Computed values

Formula  Case  Theory  Remark  Result
a-In–Ga–Zn–O with cation ratio In:Ga:Zn = 2:1:2  H that isn't a hydroxyl's at interstitial H (charge 0; with a neutral H atom or a hole on O)  LAK on r²SCAN geometries  a learned potential made the glass; such forms are almost never the stable ones; most sites ionize in HSE06  isotropic ¹H hyperfine coupling (mean over 6 sites) 772 MHz; isotropic ¹H hyperfine coupling (lowest of 6 sites) 520 MHz; isotropic ¹H hyperfine coupling (highest of 6 sites) 976 MHz; scatter (1σ) of the isotropic ¹H hyperfine coupling (over 6 sites) 162 MHz
a-In–Ga–Zn–O with cation ratio In:Ga:Zn = 1:3:6  H atom (neighbours Zn at 1.67 Å (which has 3 O), In at 2.32 Å (5 O); nearest O at 2.72 and 2.74 Å) at an O vacancy holding one H (charge 0; as H on metal; the missing O was bonded to 1 In, 2 Ga and 1 Zn; nearest metals Ga at 1.7 Å, Ga at 1.9 Å, Zn at 1.9 Å, In at 2.6 Å and Ga at 3.2 Å)  LAK on r²SCAN geometries  not checked against measurements; a learned potential made the glass; this form is never the stable one in HSE06  isotropic ¹H hyperfine coupling 220 MHz; principal ¹H hyperfine value (smallest in size) 215 MHz; principal ¹H hyperfine value (middle in size) 218 MHz; principal ¹H hyperfine value (largest in size) 228 MHz
a-In–Ga–Zn–O with cation ratio In:Ga:Zn = 1:3:2  H atom (neighbours Ga at 1.56 Å (which has 3 O), Zn at 1.92 Å (3 O); nearest O at 2.51 and 2.71 Å) at an O vacancy holding two H (charge +1; as two H on metals; the missing O was bonded to 1 In, 1 Ga and 2 Zn; nearest metals Ga at 1.7 Å, Zn at 1.9 Å, Zn at 2.3 Å, In at 2.8 Å and Zn at 3.5 Å)  DFT-r2SCAN  a learned potential made the glass; this form is never the stable one in HSE06  isotropic ¹H hyperfine coupling 55 MHz; principal ¹H hyperfine value (smallest in size) 51.0 MHz; principal ¹H hyperfine value (middle in size) 53.3 MHz; principal ¹H hyperfine value (largest in size) 60.7 MHz
a-In–Ga–Zn–O with cation ratio In:Ga:Zn = 1:1:4  H atom (neighbours Zn at 1.64 Å (which has 3 O), Zn at 1.73 Å (4 O); nearest O at 2.68 and 2.73 Å) at an O vacancy holding one H (charge 0; as H on metal; the missing O was bonded to 4 Zn; nearest metals Zn at 1.5 Å, Zn at 2.3 Å, Zn at 2.9 Å, Zn at 3.1 Å and Zn at 3.2 Å)  HSE06 on r²SCAN geometries  not checked against measurements; a learned potential made the glass; it may ionize in a larger cell; this form is never the stable one in HSE06  isotropic ¹H hyperfine coupling 16.9 MHz; principal ¹H hyperfine value (smallest in size) 15.1 MHz; principal ¹H hyperfine value (middle in size) 15.4 MHz; principal ¹H hyperfine value (largest in size) 20.1 MHz
a-InZnO (In:Zn = 1:3)  H atom (neighbours Zn at 1.68 Å (which has 4 O), Zn at 2.00 Å (5 O), Zn at 2.24 Å (4 O); nearest O at 2.14 and 2.21 Å) with the most spin in its sphere at interstitial H (charge 0; as H on metal; nearest metals Zn at 1.7 Å, Zn at 2.0 Å, Zn at 2.2 Å, Zn at 2.7 Å and Zn at 2.8 Å)  DFT-r2SCAN  a learned potential made the glass; the structure isn't a minimum in HSE06; this form is never the stable one in HSE06  isotropic ¹H hyperfine coupling 805 MHz; principal ¹H hyperfine value (smallest in size) 801 MHz; principal ¹H hyperfine value (middle in size) 805 MHz; principal ¹H hyperfine value (largest in size) 809 MHz
a-InZnO (In:Zn = 1:1)  H atom (neighbours In at 1.83 Å (which has 4 O), In at 2.12 Å (5 O); nearest O at 2.71 and 2.72 Å) at an O vacancy holding two H (charge +1; as two H on metals; the missing O was bonded to 2 In and 1 Zn; nearest metals Zn at 1.8 Å, In at 2.1 Å, In at 2.2 Å, In at 3.2 Å and In at 3.4 Å)  DFT-r2SCAN  a learned potential made the glass; the structure isn't a minimum in HSE06; this form is never the stable one in HSE06  isotropic ¹H hyperfine coupling 100 MHz; principal ¹H hyperfine value (smallest in size) 98.0 MHz; principal ¹H hyperfine value (middle in size) 99.0 MHz; principal ¹H hyperfine value (largest in size) 103 MHz
am-Ga2O3  H that isn't a hydroxyl's at interstitial H (charge 0; with a neutral H atom or a hole on O)  LAK on r²SCAN geometries  not checked against measurements; a learned potential made the glass; such forms are almost never the stable ones; some sites aren't minima in HSE06; some sites ionize in HSE06  isotropic ¹H hyperfine coupling (mean over 7 sites) 1102 MHz; isotropic ¹H hyperfine coupling (lowest of 7 sites) 859 MHz; isotropic ¹H hyperfine coupling (highest of 7 sites) 1373 MHz; scatter (1σ) of the isotropic ¹H hyperfine coupling (over 7 sites) 233 MHz; isotropic ¹H hyperfine coupling (mean over the 3 sites where it's bonded to 1 Ga) 936 MHz; isotropic ¹H hyperfine coupling (mean over the 3 sites where it's bonded to no metal) 1348 MHz
a-GaZnO (Ga:Zn = 5:1)  H atom (nearest O at 0.989 and 2.92 Å; its O has Ga at 1.90 Å (which has 5 O), Ga at 1.96 Å (4 O)) at an O vacancy holding two H (charge +1; as one H on metal and a hydroxyl; the missing O was bonded to 3 Ga; nearest metals Ga at 1.8 Å, Ga at 1.9 Å, Ga at 2.3 Å, Zn at 2.8 Å and Ga at 3.0 Å)  LAK on r²SCAN geometries  not checked against measurements; a learned potential made the glass; this form is never the stable one in HSE06  isotropic ¹H hyperfine coupling -19 MHz; principal ¹H hyperfine value (smallest in size) 29.7 MHz; principal ¹H hyperfine value (middle in size) -41.3 MHz; principal ¹H hyperfine value (largest in size) -45.4 MHz
low-density non-crystalline InGaZnO4 (mass density 5.53 g/cm³)  H atom (neighbours Ga at 1.66 Å (which has 3 O), Zn at 1.75 Å (3 O); nearest O at 2.65 and 2.68 Å) at an O vacancy holding one H (charge 0; as H on metal; the missing O was bonded to 1 In, 1 Ga and 2 Zn; nearest metals Ga at 1.9 Å, Zn at 2.0 Å, In at 2.2 Å, Zn at 2.7 Å and Ga at 3.5 Å)  DFT-r2SCAN  not checked against measurements; a learned potential made the glass; it may ionize in a larger cell; this form is never the stable one in HSE06  isotropic ¹H hyperfine coupling 33.4 MHz; principal ¹H hyperfine value (smallest in size) 28.4 MHz; principal ¹H hyperfine value (middle in size) 29.3 MHz; principal ¹H hyperfine value (largest in size) 42.3 MHz
a-GaZnO (Ga:Zn = 1:2)  H atom (neighbours Ga at 1.55 Å (which has 3 O); nearest O at 2.65 and 2.82 Å) at an O vacancy holding one H (charge 0; as H on metal; the missing O was bonded to 3 Ga; nearest metals Ga at 1.7 Å, Ga at 1.9 Å, Ga at 2.1 Å, Zn at 2.6 Å and Zn at 3.4 Å)  DFT-r2SCAN  not checked against measurements; a learned potential made the glass; it may ionize in a larger cell; this form is never the stable one in HSE06  isotropic ¹H hyperfine coupling 57.1 MHz; principal ¹H hyperfine value (smallest in size) 54.1 MHz; principal ¹H hyperfine value (middle in size) 55.3 MHz; principal ¹H hyperfine value (largest in size) 61.9 MHz
a-GaZnO (Ga:Zn = 1:1)  H atom (neighbours Zn at 1.73 Å (which has 4 O), Zn at 2.00 Å (4 O); nearest O at 2.56 and 2.62 Å) with the most spin in its sphere at interstitial H (charge 0; as H on metal; nearest metals Zn at 1.7 Å, Zn at 2.0 Å, Ga at 3.0 Å, Ga at 3.1 Å and Ga at 3.1 Å)  HSE06 on r²SCAN geometries  a learned potential made the glass; this form is never the stable one in HSE06  isotropic ¹H hyperfine coupling 915 MHz; principal ¹H hyperfine value (smallest in size) 913 MHz; principal ¹H hyperfine value (middle in size) 915 MHz; principal ¹H hyperfine value (largest in size) 916 MHz
a-InGaO (In:Ga = 3:1)  H atom (neighbours In at 1.87 Å (which has 5 O), In at 1.92 Å (5 O); nearest O at 2.31 and 2.58 Å) at an O vacancy holding one H (charge 0; as H on metal; the missing O was bonded to 4 In; nearest metals In at 1.9 Å, In at 2.0 Å, In at 2.4 Å, In at 3.8 Å and In at 3.8 Å)  HSE06 on r²SCAN geometries  not checked against measurements; a learned potential made the glass; it may ionize in a larger cell; this form is never the stable one in HSE06  isotropic ¹H hyperfine coupling 20 MHz; principal ¹H hyperfine value (smallest in size) 18.7 MHz; principal ¹H hyperfine value (middle in size) 19.1 MHz; principal ¹H hyperfine value (largest in size) 22.2 MHz